| Crystal | Symmetry | Case | Functional | Remark | Result |
|---|---|---|---|---|---|
| MgZn3Sn2O8 | Pm | - | MACE-MPA-0 (machine-learned potential) | doubtful: the cell and its end members may not have kept one structure | formation energy referenced to the Pbam phases of Mg$_2$SnO$_4$ and Zn$_2$SnO$_4$ 4.301 meV atom⁻¹ |
| (11$\bar{2}$0)-oriented CuPt-ordered Ga$_{0.5}$Al$_{0.5}$As surface | R3m | film 10.0 angstroms in thickness | rSCAN | doubtful: it includes the strain energy of another functional's geometry | surface formation energy 0.8 J m⁻² |
| (100)-oriented VScSi$_2$ surface | Pmn2$_1$ | film 7.2 angstroms in thickness | DFT (PBE) | - | mean nearest-neighbour (NN) spacing 2.483 Å; height difference between the highest and lowest nuclei in the film 5.734 Å; min. internuclear distance 2.398 Å |
| Y$_2$SiGeO$_7$ | Cm | - | TPSS | - | formation energy from the elements -3.0 eV atom⁻¹ |
| HfZrN2 | P4/mmm | (110) surface, 9.1 Å film | WC | - | density of electronic states g(E) within roughly 0.2 eV on either side of the Fermi level 0.396 states/eV per atom |
| ordered Hf$_{0.75}$Zr$_{0.25}$O$_2$ | Pmm2 | N atom occupying an O lattice site ($\mathrm{N_{O}}$) (site 2 of 6), x_N = 6.25% | HSE06@PBE | - | calculated widest DOS gap near the Fermi level E$_F$ 3.312 eV; calculated energy of the lowest unoccupied state relative to the highest occupied state 1.591 eV; total spin moment per cell 1 Bohr magnetons; maximum local spin moment 0.225 Bohr magnetons |
| AgSn2 | Fm-3m | Ga substituting for Sn, 1 in 16 | r²SCAN+D3(BJ)+SOC | doubtful | density of electronic states g(E) within roughly 0.4 eV on either side of the Fermi level 0.463 states/eV per atom |
| Zn$_5$CdO$_6$ | P3m1 | P atom occupying an O lattice site ($\mathrm{P_{O}}$) (site 4 of 6), 1 out of 24 | DFT (PBE) | - | ΔE$_{sub}$ 4.4 eV |
| (11$\bar{2}$0)-oriented IrRu surface | P$\bar{6}$m2 | film 6.8 angstroms in thickness | DFT (PBE) | - | mean nearest-neighbour (NN) spacing 2.602 Å; height difference between the highest and lowest nuclei in the film 5.206 Å; min. internuclear distance 2.598 Å |
| orthorhombic ordered Ca$_{0.5}$Ba$_{0.5}$HfO$_3$ | Amm2 | - | r2SCAN meta-GGA | - | formation energy from the elements -3.7 eV atom⁻¹ |
| HgTiN2 | P3m1 | (11-20) surface, 6.9 Å film | AM05 | - | ionisation energy 4.1 eV |
| Hf$_2$Ta$_2$CN$_3$ | P$\bar{6}$m2 | Mo atom occupying a Hf lattice site ($\mathrm{Mo_{Hf}}$), 1 out of 8 | DFT (PBE) | - | density of electronic states g(E) within roughly 0.4 eV on either side of the Fermi level 0.321 states/eV per atom |
| CdNiO2 | R-3m | neutral O vacancy, 32-atom cell | DFT (PBEsol) | - | average outward breathing displacement of the defect's nearest neighbours -0.091 Å; largest displacement of a host atom 0.130 Å |
| (110)-oriented C1b MnNiSb surface | - | film 8.3 angstroms in thickness | DFT (PBEsol) | - | vacuum work function 4.2 eV |
| (110)-oriented ordered Zr$_{0.5}$Ti$_{0.5}$Si$_2$ surface | F222 | film 8.5 angstroms in thickness | DFT (PBEsol) | - | vacuum work function 4.0 eV |
| MgZn3S2Se2 | P3m1 | (11-20) surface, 6.0 Å film | DFT (PBE) | - | electron affinity χ 3.6 eV |